Calculated properties

We ran PBEsol0 on a neutral O monovacancy (V(O)) (site 3 of 4) in a sheet of W₄S₃O₅ (36-atom cell) (remark: doubtful) and found that its valence band maximum below the vacuum level is 5.98 eV.
We ran GGA-PBE on the (0001) surface of alpha-Ga2O3 [R-3c] (11.2 Å film) and found that its valence band maximum below the vacuum level is 6.96 eV.
When the (11-20) surface of Tl2ClBr [R-3m] (9.1 Å film) is calculated with r²SCAN, the valence band maximum below the vacuum level is 5.73 eV.
We ran GGA-PBEsol on a 2D form of Ga₈Se₅S₃ (remark: doubtful) and found that its valence band maximum below the vacuum level is 6.03 eV.
We ran vdW-DF-C09 on a 2D form of Ga₂SeS [#164] (2 layers) and found that its valence band maximum below the vacuum level is 5.69 eV.
We ran GGA-PBEsol on a sheet of WMoSeTe3 [C2/m] (1 layer) (remark: doubtful) and found that its valence band maximum below the vacuum level is 5.05 eV.
When the (112̄0) face of SnGeSeTe [#160] (4.2 Å film) is calculated with HSE06, the valence band maximum below the vacuum level is 5.25 eV.
When the (112̄0) face of Ga₂AlP₂As [#156] (7.9 Å film) is calculated with HSE06@PBE, the valence band maximum below the vacuum level is 5.78 eV.
When the (100) face of HfO₂ [#137] (5.4 Å film) is calculated with PW91, the valence band maximum below the vacuum level is 4.74 eV.
We ran HSE06 on a 2D form of ZrSnS₂Se₂ [#6] (2 layers) (remark: doubtful) and found that its valence band maximum below the vacuum level is 6.61 eV.
We ran PBE+D3(BJ) on the (112̄0) face of LiInTe₂ [#156] (6.8 Å film) and found that its valence band maximum below the vacuum level is 5.41 eV.
When the (001) face of orthorhombic BaI₂ (10.8 Å film) is calculated with rSCAN, the valence band maximum below the vacuum level is 6.97 eV.
When the (001) face of InSe [#58] (10.3 Å film) is calculated with PBEsol+D3(BJ), the valence band maximum below the vacuum level is 5.36 eV.
We ran PBEsol+D3(BJ) on the (112̄0) face of ZnSiN₂ [#156] (4.6 Å film) and found that its valence band maximum below the vacuum level is 5.65 eV.
We ran LDA on the (11-20) surface of BeZn2S3 [P3m1] (7.3 Å film) and found that its valence band maximum below the vacuum level is 6.41 eV.
When the (100) face of Mg₂ZnO₃ [#12] (12.8 Å film) is calculated with GGA-PBE, the valence band maximum below the vacuum level is 5.16 eV.